## GaGeSe [No. 166], two-dimensional structure, 2 layers thick
r2SCAN+D3(BJ) results
cleavage energy E_cl: 0.3 J/m²

## WMoCr [No. 129]
GGA-PBEsol results
formation energy: 0.1 eV/atom